Calculated properties

We ran GLLB-SC on B4P2AsSb (Pmm2) and found that its hole mass (harmonic mean over directions) is 0.271 m_e.

We ran DFT-HSE06 on RbCsTeF4Br2 (I-4m2) (remark: doubtful) and found that its hole mass (harmonic mean over directions) is 0.894 m_e.

When ZnK2O2 (I4/mmm) is calculated with EV93 (remark: doubtful), the hole mass (harmonic mean over directions) is 2.985 m_e.

We ran HISS on AlIn2AgF6 (Fm-3m) and found that its hole mass (harmonic mean over directions) is 1.794 m_e, its elastic constant C11 is 73.88 GPa, its elastic constant C12 is 43.56 GPa, its elastic constant C44 is -6.70 GPa and its highest zone-centre vibration of the computed cell is 560.8 cm⁻¹.

We ran DFT-PBEsol on IrSrKH6 (F-43m) (remark: doubtful) and found that its hole mass (harmonic mean over directions) is 9.221 m_e.

When BiLaO2Cl2 (P4mm) is calculated with DFT-r2SCAN (remark: doubtful), the hole mass (harmonic mean over directions) is 1.653 m_e.

When Rb4TeSe (P4/mmm) is calculated with DFT-r2SCAN (remark: doubtful), the hole mass (harmonic mean over directions) is 2.729 m_e.

We ran DFT-PBEsol on AgYOSe (P4/nmm) and found that its hole mass (harmonic mean over directions) is 0.403 m_e, its shear modulus (Hill average) is 39.77 GPa, its Young's modulus (Hill average) is 103.4 GPa, its elastic constant C11 is 164.7 GPa and its elastic constant C12 is 70.35 GPa.

When In2BeSiN4 (I-42m) is calculated with DFT-PBEsol, the hole mass (harmonic mean over directions) is 0.385 m_e, the shear modulus (Hill average) is 84.87 GPa, the Young's modulus (Hill average) is 218.2 GPa, the elastic constant C11 is 238.7 GPa and the elastic constant C12 is 123.7 GPa.

When Mg5HgO6 (P2/m) is calculated with DFT-r2SCAN, the hole mass (harmonic mean over directions) is 1.162 m_e.

When Sc4PN3 (Pm-3m) is calculated with HISS (remark: doubtful: the gap is so narrow that the bands may be inverted), the hole mass (harmonic mean over directions) is 0.113 m_e.

When Sn3CaO4 (P-62c) is calculated with r²SCAN+D3(BJ)-ATM, the hole mass (harmonic mean over directions) is 1.201 m_e.

We ran WC on SnIrZrLi (F-43m) and found that its hole mass (harmonic mean over directions) is 0.655 m_e.

When Cs2KRbPt2C4 (Cm) is calculated with DFT-r2SCAN (remark: doubtful), the hole mass (harmonic mean over directions) is 0.374 m_e.

When CdZn3SeTe3 (Amm2) is calculated with DFT-PBEsol (remark: doubtful: the gap is so narrow that the bands may be inverted), the hole mass (harmonic mean over directions) is 0.133 m_e.

When VTaZn3O8 (Cmc21) is calculated with AK13 (remark: doubtful), the hole mass (harmonic mean over directions) is 2.432 m_e.

We ran DFT-r2SCAN on Cd2La2CuAgP4 (Cm) and found that its hole mass (harmonic mean over directions) is 0.301 m_e.

We ran DFT-PBEsol on ZnMg3Se3Te (Pm) and found that its hole mass (harmonic mean over directions) is 0.370 m_e, its shear modulus (Hill average) is 15.53 GPa, its Young's modulus (Hill average) is 42.01 GPa, its Poisson's ratio (Hill average) is 0.353 and its longitudinal speed of sound in a polycrystal is 4.183 km/s.

We ran DFT-PBEsol on SnGa2MgN4 (I-42m) and found that its hole mass (harmonic mean over directions) is 0.354 m_e, its shear modulus (Hill average) is 77.64 GPa, its Young's modulus (Hill average) is 199.8 GPa, its elastic constant C11 is 209.2 GPa and its elastic constant C12 is 126.6 GPa.

When SrGe2BrCl5 (Cm) is calculated with DFT-HSE06 (remark: doubtful), the hole mass (harmonic mean over directions) is 1.642 m_e.

We ran DFT (LDA) on Mg5S4Te (I-4) (remark: doubtful) and found that its hole mass (harmonic mean over directions) is 0.714 m_e.

We ran optB86b-vdW on Cd6SeTe5 (P-4m2) and found that its hole mass (harmonic mean over directions) is 0.135 m_e.

We ran optB86b-vdW on YSc3In2N6 (P3m1) and found that its hole mass (harmonic mean over directions) is 0.417 m_e.

We ran vdW-DF3-opt2 on BiIn2Pt4Ti4Sb (I-4) and found that its hole mass (harmonic mean over directions) is 0.764 m_e.

When Ba2SrZnS4 (Cmmm) is calculated with DFT (LDA) (remark: doubtful), the hole mass (harmonic mean over directions) is 0.435 m_e.

When TlCs3F4 (R3m) is calculated with DFT-PBEsol, the hole mass (harmonic mean over directions) is 1.186 m_e, the shear modulus (Hill average) is 8.66 GPa, the Young's modulus (Hill average) is 22.84 GPa, the elastic constant C11 is 33.66 GPa and the elastic constant C12 is 16.27 GPa.

We ran DFT-PBEsol on V2CdMgO7 (C2) (remark: doubtful) and found that its hole mass (harmonic mean over directions) is 2.448 m_e.

We ran rVV10 on Sn3Ge3Se2Te4 (Cm) (remark: doubtful: the cell's symmetry or starting geometry may have kept it from a lower structure) and found that its hole mass (harmonic mean over directions) is 0.216 m_e.

When YBa2SbO6 (R-3) is calculated with GAM (remark: doubtful), the hole mass (harmonic mean over directions) is 1.443 m_e.

We ran N12 on Sn2PbO6 (Cm) and found that its hole mass (harmonic mean over directions) is 2.660 m_e and its energy of mixing from PbO2 and SnO2 in the C2/m structure is 9.834 meV/atom.

When Cd4SSeTe2 (R3m) is calculated with mBEEF, the hole mass (harmonic mean over directions) is 0.260 m_e.

When B7NP6 (I-4m2) is calculated with MGGAC, the hole mass (harmonic mean over directions) is 0.323 m_e.